First-principles data

When Tb2Co2I [P63/mmc] is calculated with r2SCAN, the wavelength of the reflectance dip is 660 nm and the reflectivity at the bottom of the spectral dip is 41 %.
When C₁₉H₁₇NaO₁₉Zn₃ [P1] is calculated with r2SCAN+rVV10, the minimum H–O interatomic distance is 0.97 Å, the minimum H–C interatomic distance is 1.08 Å, the minimum C–O interatomic distance is 1.24 Å, the NN C–C separation is 1.39 Å, the minimum Zn–O interatomic distance is 1.95 Å and the minimum Na–O interatomic distance is 2.31 Å.
When Y5Ge2Bi2 [Cmce] is calculated with r2SCAN+rVV10, the lightness (L*) is 71, the colour parameter a* is 0.00, the CIELAB b* is 6 and the CIE 1976 a,b chroma is 6.
We ran r2SCAN+U on Cs3Co2F9 [C2/c] and found that its opposite-spin valence band edge below the VBM is 0.33 eV and its opposite-spin CBM relative to the overall CBM is 4.61 eV.
When AgCl₈H₂Sb [C2/m] is calculated with r2SCAN+rVV10, the minimum H–Cl interatomic distance is 1.30 Å, the minimum Sb–Cl interatomic distance is 2.38 Å and the minimum Ag–Cl interatomic distance is 2.70 Å.
We ran r2SCAN on CsMg₂O₁₀P₃ [Pbcn] and found that its main component Vzz of the EFG tensor at Cs is 6.87 ×10²¹ V/m², its cesium electric field gradient (EFG) asymmetry parameter is 0.71, its abs(CQ) for Cs is 0.570 MHz, its frequency of the uppermost Cs NQR line is 0.116 MHz, its main component Vzz of the EFG tensor at Mg is 1.09 ×10²¹ V/m² and its magnesium electric field gradient (EFG) asymmetry parameter is 0.25.
We ran r2SCAN+rVV10 on C₇H₁₄BiNO₂S₂ [P2₁] and found that its formation energy from the elements is -0.29 eV per atom.
When Cl₆InKZr [P-31c] is calculated with r2SCAN+rVV10, the formation energy from the elements is -1.95 eV per atom.